Calculated properties

formula  symmetry  system  functional  remark  result
Chevrel phase CaMo$_6$S$_8$  -  Cl$_{S}$ defect (next to 1 Ca and 3 Mo), 1/16 substitution  HSE06  -  near-Fermi-level density of states (DOS, window half-width ≈ 0.4 eV) 0.371 states/eV per atom
Ca$_4$In$_2$O  I4$_1$/amd, #141  Sr$_{Ca}$ defect (13-fold site), 1/16 substitution  SG4  -  near-Fermi-level density of states (DOS, window half-width ≈ 0.4 eV) 0.349 states/eV per atom
Sn3Si8C3  Cm  neutral Si vacancy (site 3 of 8), 42-atom cell  PBEsol  -  near-Fermi-level density of states (DOS, window half-width ≈ 0.4 eV) 0.230 states/eV per atom
Li$_3$MgAl$_4$  P$\bar{4}$m2, #115  Mg$_{Al}$[0] defect (next to 4 Al and 8 Li), 32-atom host supercell  r²SCAN  doubtful  near-Fermi-level density of states (DOS, window half-width ≈ 0.4 eV) 0.280 states/eV per atom
Fe$_2$B$_2$O$_5$  P$\bar{1}$, #2  Fe$_{B}$[0] defect (site 1 of 2), 36-atom host supercell  HSE06  -  near-Fermi-level density of states (DOS, window half-width ≈ 0.4 eV) 0.018 states/eV per atom; net spin magnetization integrated over the cell 37 μ_B; largest on-site spin moment 3.904 μ_B
Hf4Nb2TiC7  Imm2  neutral Hf vacancy (site 1 of 4), 28-atom cell  r²SCAN  -  near-Fermi-level density of states (DOS, window half-width ≈ 0.4 eV) 0.228 states/eV per atom
Cr$_2$FeAl  F$\bar{4}$3m, #216  Fe$_{Cr}$[0] defect (next to 4 Al and 4 Cr), 32-atom host supercell  PBEsol  doubtful  near-Fermi-level density of states (DOS, window half-width ≈ 0.4 eV) 0.907 states/eV per atom; degree of spin polarisation around E$_F$ -46.50 %; net spin magnetization integrated over the cell 6.323 μ_B; largest on-site spin moment 1.204 μ_B
LaRh$_2$P$_2$  P3$_2$21, #154  -  LAK  -  near-Fermi-level density of states (DOS, window half-width ≈ 0.4 eV) 0.542 states/eV per atom
NbMo$_4$  I4/m, #87  Hf$_{Nb}$ defect, 1/5 substitution  PBEsol  -  near-Fermi-level density of states (DOS, window half-width ≈ 0.4 eV) 0.549 states/eV per atom
Y$_2$RhGa$_3$  P6$_3$/mmc, #194  -  r2SCAN+rVV10  -  near-Fermi-level density of states (DOS, window half-width ≈ 0.4 eV) 0.573 states/eV per atom
Sc$_5$Ge$_3$  Fmmm, #69  v$_{Ge}$[0] defect (9-fold site), 32-atom host supercell  PBEsol  -  near-Fermi-level density of states (DOS, window half-width ≈ 0.4 eV) 1.142 states/eV per atom
TiNi$_7$  P$\bar{6}$m2, #187  Ti$_{Ni}$[0] defect (site 1 of 3), 24-atom host supercell  PBEsol  -  near-Fermi-level density of states (DOS, window half-width ≈ 0.4 eV) 1.261 states/eV per atom; degree of spin polarisation around E$_F$ -2.15 %; net spin magnetization integrated over the cell 0.393 μ_B; largest on-site spin moment 0.071 μ_B
BaAu$_3$Si  R3, #146  -  SG4  -  near-Fermi-level density of states (DOS, window half-width ≈ 0.4 eV) 0.343 states/eV per atom
Ca$_3$Pt$_2$Ni$_7$  R$\bar{3}$m, #166  -  HSE12  -  near-Fermi-level density of states (DOS, window half-width ≈ 0.4 eV) 0.246 states/eV per atom; degree of spin polarisation around E$_F$ -17.36 %; largest on-site spin moment 0.846 μ_B
L21 HfNi$_2$Sn  -  -  HSE06  -  near-Fermi-level density of states (DOS, window half-width ≈ 0.4 eV) 0.317 states/eV per atom
Ca3Ag2Al9  C2/m  neutral N interstitial, 28-atom cell  HSE06  -  near-Fermi-level density of states (DOS, window half-width ≈ 0.4 eV) 0.213 states/eV per atom